Computed values

We ran HSE on the (101) YScAg4 surface (space group P4/mmm, No. 123) (film thickness 10.0 Å) and found that its work function is 4.13 eV.
We ran r2SCAN+rVV10 on the (001) WCr surface (space group P4/nmm, No. 129) (film thickness 6.0 Å) and found that its work function is 4.51 eV.
We ran HSE on the (100) Pt3Si surface (space group Pnma, No. 62) (film thickness 11.0 Å) and found that its work function is 4.98 eV.
We ran GGA-PBEsol on the (110) surface of Mg5In4Al (space group P4/mmm) (6.8 Å film) and found that its work function is 3.90 eV.
We ran GGA-PBEsol on the (11-20) surface of SrMgCu2Zn2 (space group P-3m1) (8.6 Å film) and found that its work function is 3.62 eV.
When the (100) surface of RuAl8 (space group I4/mmm) (12.6 Å film) is calculated with HSE, the work function is 3.88 eV.
When a (110)-oriented film of Ru2AuAl3 (around 11 Å in thickness, indices relative to the ordered structure's axes) is calculated with GGA-PBEsol, the work function is 4.83 eV.
We ran r²SCAN on the (11-20) YbPt2B surface (space group P6_222, No. 180) (film thickness 3.6 Å) and found that its work function is 3.69 eV.
When a Cu-on-Hg substitution (CuHg) in a sheet of ordered Cd0.5Hg0.5Te (on 1 of 8 sublattice sites) is calculated with HSE (remark: doubtful), the work function is 5.20 eV.
We ran v2-sregTM on the (10-10) V2W surface (space group P-3m1, No. 164) (film thickness 3.7 Å) and found that its work function is 4.36 eV.
We ran r2SCAN+SOC on the (10-10) Ta2AlC MAX phase surface (space group P6_3/mmc, No. 194) (film thickness 8.0 Å) and found that its work function is 4.29 eV.
We ran LDA on the (100) YCo2Ge2 surface (space group P4/nmm, No. 129) (film thickness 8.0 Å) and found that its work function is 4.38 eV.
We ran HSE on the (010) surface of PtSbSe (space group Pmn21) (5.2 Å film) (remark: doubtful) and found that its work function is 4.13 eV.
When the (110) surface of Mg3PtAu2 (space group P4/mmm) (11.2 Å film) is calculated with r²SCAN, the work function is 4.11 eV.
We ran HSE on the (10-10) surface of Hf5In (space group P-62m) (14.1 Å film) and found that its work function is 3.08 eV.
When the (11-20) Ti4AuAsN2 surface (space group P-6m2, No. 187) (film thickness 6.1 Å) is calculated with HSE, the work function is 3.58 eV.